Simulation summary

ScZrW4 (#216) (-2.25% biaxial strain in the (111) plane) was studied in DFT-PBEsol, where its lowest Γ-point phonon frequency excluding acoustic modes (imaginary reported as negative) equals 128.9 cm-1.
Sr2Bi2S5 (#12) was studied in DFT-PBEsol, where its electron effective mass equals 0.36 m_e.
Within DFT-r2SCAN, Li2HgI4 (P-42m) is found to have a calculated E_gap of 2.05 eV.
Within PET-OMAD-S (machine-learned potential), LiCu2Si (#225) is found to have a modulus of rigidity (Hill average) of 49.90 GPa, a VRH-averaged elastic modulus E of 129.8 GPa, an elastic stiffness c11 of 132.4 GPa, an elastic stiffness c12 of 96.30 GPa, an elastic stiffness c44 of 95.74 GPa and a Poisson's ratio (Hill) of 0.300.
Within PET-OMat-S (machine-learned potential), FeTaO4 (I-4m2) (-3.6% biaxial strain in the (001) plane) is found to have a maximum zone-centre vibrational frequency of the computational cell of 976.7 cm-1, a strain energy of 29.01 meV per atom and an average in-plane normal stress (+ tensile, − compressive) of -10.23 GPa.
V5Pd (#65) (-2.25% uniaxial strain along [001], other dimensions held) was studied in DFT-HSE06 (remark: without LO-TO splitting), where its maximum zone-center phonon frequency (no LO-TO splitting) equals 315 cm-1.
Within PET-OMat-S (machine-learned potential), V3IrGeSi3 (#146) (on the lattice of Co3IrGeSi3) (remark: without LO-TO splitting) is found to have a maximum zone-center phonon frequency (no LO-TO splitting) of 515 cm-1.
NbMo4Pt2Rh (P-4m2) was studied in DFT-r2SCAN, where its mean atomic volume equals 15.7 Å³ per atom.
MnHgCl2 (#12) (+1.6% biaxial strain in the (010) plane) was studied in DFT-PBEsol, where its mean atomic volume equals 26.2 Å³ per atom.
Sc3Pd2Ga (#123) was studied in DFT-PBEsol (remark: doubtful: the average over energy may be far from the value at the Fermi level itself, and can even change the other way), where its DOS near EF (about ±0.2 eV) equals 0.630 states/eV per atom.
Within DFT (LDA), SnGe3Se3Te (Pm) (-2.4% biaxial strain in the (001) plane) (remark: doubtful: the gap is so narrow that the bands may be crossed or inverted) is found to have a calculated Eg^dir of 0.314 eV.
InB4N5 (I-4m2) was studied in DFT-HSE06, where its formation energy equals -0.61 eV/atom.